DFT results

PET-OMat-S (machine-learned potential) gives Ga4HfW [F-43m, no. 216] a formation energy per atom of 0.09 eV atom⁻¹.
DFT-PBEsol predicts that CaMg2NP [P4/mmm] has a formation energy per atom of -0.89 eV atom⁻¹.
DFT-PBEsol predicts that ordered HgSe0.75Te0.25 [R3m, no. 160] has a formation energy per atom of -0.18 eV atom⁻¹.
rSCAN gives Br4Cl2CsNaTe [C2, no. 5] (remark: doubtful: it includes the strain energy of another functional's geometry) a formation energy per atom of -1.26 eV atom⁻¹.
DFT-r2SCAN predicts that Cd2OSTe4Zn4 [C2, no. 5] has a formation energy per atom of -0.65 eV atom⁻¹.
DFT-PBEsol gives ordered Cd0.6Hg0.4Se0.4Te0.6 [R3m, no. 160] a formation energy per atom of -0.34 eV atom⁻¹.
DFT (LDA) gives perite BiClO2Pb a formation energy per atom of -1.58 eV atom⁻¹.
DFT-HSE06 gives ordered Ca0.25Sr0.75S [P4/mmm, no. 123] a formation energy per atom of -2.32 eV atom⁻¹.
DFT-PBEsol predicts that Lu2NiZn [Fm-3m, no. 225] has a formation energy per atom of -0.38 eV atom⁻¹.
SCAN gives NbWAu2 [Pmmm] (remark: doubtful: it includes the strain energy of another functional's geometry) a formation energy per atom of 0.11 eV atom⁻¹.
WC predicts that AlBaZn2 [Fm-3m, no. 225] has a formation energy per atom of -0.04 eV atom⁻¹.
SCAN+rVV10 gives AgAlSnS4 [I-4] a formation energy per atom of -0.73 eV atom⁻¹.